Calculated properties

Formula  Case  Theory  Result
aqueous [Ga(H2PO4)2(H2O)4]⁺  octahedral, singlet, ligand bound by 2 phosphoryl O, protonated at phosphoryl O ×4; ligand, in any protonation state: phosphate  ωB97M-V/SMD//B3LYP-D4 with no outer waters  IAO charge on Ga 1.34 e; mean IAO group charge of a coordinated H<sub>2</sub>PO<sub>4</sub> unit -0.59 e; IAO group charge averaged over the water ligands 0.21 e; max q<sub>IAO</sub>(H) 0.453 e
aqueous [Ga(OH)<sub>2</sub>(H<sub>2</sub>O)<sub>4</sub>]⁺ ion  S = 0 state in an octahedral environment  ωB97M-V/SMD//B3LYP-D4 with no outer waters  IAO charge on Ga 1.33 e; IAO group charge averaged over the water ligands 0.20 e; mean IAO charge of the hydroxo ligands -0.56 e; max q<sub>IAO</sub>(H) 0.440 e
aqueous [Ga(C<sub>2</sub>H<sub>6</sub>O<sub>7</sub>P<sub>2</sub>)(H<sub>2</sub>O)<sub>4</sub>]⁺ ion  octahedral, singlet, ligand bound by 2 phosphoryl O, protonated at alcohol O and phosphoryl O ×2; ligand, in any protonation state: 1-hydroxyethane-1,1-diphosphonate  ωB97M-V/SMD//B3LYP-D4 with no outer waters  IAO charge on Ga 1.34 e; intrinsic atomic orbital charge on the 1-hydroxyethane-1,1-diphosphonate ligand -1.15 e; IAO group charge averaged over the water ligands 0.20 e; max q<sub>IAO</sub>(H) 0.453 e
[Ga(C<sub>2</sub>H<sub>7</sub>NO)(C<sub>2</sub>H<sub>8</sub>NO)(OH)(H<sub>2</sub>O)<sub>2</sub>]3+ (solvent: water)  octahedral, singlet, ligand bound by 2 alcohol OH and 1 amine N, protonated at amine N and coordinated alcohol O ×2; ligand, in any protonation state: ethanolamine  ωB97M-V/SMD//B3LYP-D4 with no outer waters  IAO charge on Ga 1.31 e; IAO fragment charge of the C<sub>2</sub>H<sub>7</sub>NO ligand 0.57 e; IAO fragment charge of the C<sub>2</sub>H<sub>8</sub>NO ligand 1.13 e; IAO group charge averaged over the water ligands 0.23 e; IAO partial charge of the OH ligand -0.47 e; max q<sub>IAO</sub>(H) 0.452 e
[Ga(C<sub>2</sub>H<sub>8</sub>N<sub>2</sub>)<sub>2</sub>(H<sub>2</sub>O)<sub>2</sub>]3+ (solvent: water)  octahedral, singlet, ligand bound by 4 amine N; ligand, in any protonation state: ethylenediamine  ωB97M-V/SMD//B3LYP-D4 with no outer waters  IAO charge on Ga 1.24 e; mean intrinsic atomic orbital charge per ethylenediamine ligand 0.65 e; IAO group charge averaged over the water ligands 0.23 e; max q<sub>IAO</sub>(H) 0.447 e
aqueous [GaCl6]³⁻  octahedral, singlet  ωB97M-V/SMD//B3LYP-D4 with no outer waters  IAO charge on Ga 0.61 e; average Cl ligand charge (IAO) -0.60 e
aqueous species Ga(C<sub>2</sub>H<sub>4</sub>N<sub>4</sub>)(OH)(H<sub>2</sub>O)<sub>4</sub>²⁺  octahedral, singlet, ligand bound by 1 ring N, protonated at ring N; ligand, in any protonation state: 3-amino-1,2,4-triazole  ωB97M-V/SMD//B3LYP-D4 with no outer waters  IAO charge on Ga 1.32 e; intrinsic atomic orbital charge on the 3-amino-1,2,4-triazole ligand 0.37 e; IAO group charge averaged over the water ligands 0.21 e; IAO partial charge of the OH ligand -0.53 e; max q<sub>IAO</sub>(H) 0.446 e
aqueous [Ga(C<sub>4</sub>H<sub>5</sub>NO<sub>4</sub>)(H<sub>2</sub>O)<sub>3</sub>]⁺ ion  octahedral, singlet, ligand bound by 1 amine N and 2 carboxyl O; ligand, in any protonation state: L-aspartate  ωB97M-V/SMD//B3LYP-D4 with no outer waters  IAO charge on Ga 1.33 e; intrinsic atomic orbital charge on the L-aspartate ligand -1.05 e; IAO group charge averaged over the water ligands 0.24 e; max q<sub>IAO</sub>(H) 0.451 e
aqueous [Ga(NH3)5(H2O)]³⁺  octahedral, singlet  ωB97M-V/SMD//B3LYP-D4 with no outer waters  IAO charge on Ga 1.28 e; IAO group charge q(NH₃), mean per ammine ligand 0.30 e; OH2 ligand group charge from intrinsic atomic orbital analysis 0.21 e; max q<sub>IAO</sub>(H) 0.442 e
aqueous [Ga(CH3N5)2(OH)2(H2O)2]⁺  octahedral, singlet, ligand bound by 2 ring N, protonated at ring N ×2; ligand, in any protonation state: 5-aminotetrazolate  ωB97M-V/SMD//B3LYP-D4 with no outer waters  IAO charge on Ga 1.23 e; mean intrinsic atomic orbital charge per 5-aminotetrazolate ligand 0.24 e; mean IAO charge of the hydroxo ligands -0.55 e; IAO group charge averaged over the water ligands 0.19 e; max q<sub>IAO</sub>(H) 0.435 e